formula & space group & theory & result \\
\hline
LiMnRhGa & F-43m & r2SCAN meta-GGA & calculated band gap 0.00 eV \\
Cs3Na2TiAs3 & C2/m & DFT (PBE) & volume 34.0 Å³ per atom \\
SrHf(BO3)2 & P21/m & r2SCAN meta-GGA & calculated band gap 4.63 eV \\
K2NaFeO2 & Ama2 & r2SCAN meta-GGA & formation energy -1.24 eV per atom \\